- trigonal rubidium silver iron fluoride (Rb3Ag2FeF9) (P-3m1, No. 164): r2SCAN+U net moment 0.27 μB/atom
- trigonal strontium cadmium cobalt fluoride (SrCdCoF6) (P-31c, No. 163): r2SCAN+U net moment 0.33 μB/atom
- monoclinic rubidium lead uranium sulfide (Rb2PbUS4) (P2/m, No. 10): r2SCAN+rVV10 net moment 0.00 μB/atom
- tetragonal Ca2CuFeO3Se (P4/nmm, No. 129): DFT (r2SCAN) net moment 0.00 μB/atom
- hexagonal indium chromium selenide (InCr3Se3) (P63/m, No. 176): DFT (r2SCAN) net moment 0.00 μB/atom
- cubic nickel palladium oxide (Ni6PdO8) (Fm-3m, No. 225): r2SCAN+U net moment 0.00 μB/atom
- Ti2Te (C2/m): DFT (r2SCAN) net moment 0.00 μB/atom
- Zr6Rh7Al16 (Fm-3m): DFT (r2SCAN) net moment 0.08 μB/atom
- Rb3Zn2CoF9 (P-3m1): r2SCAN+U net moment 0.00 μB/atom
- MnTiTe4 (P2/m): r2SCAN+rVV10 net moment 0.56 μB/atom
- monoclinic thallium indium chromium chloride (Tl3In3CrCl8) (C2/m, No. 12): r2SCAN+U+rVV10 net moment 0.00 μB/atom
- BaFeAgP (P4/nmm): DFT (r2SCAN) net moment 0.00 μB/atom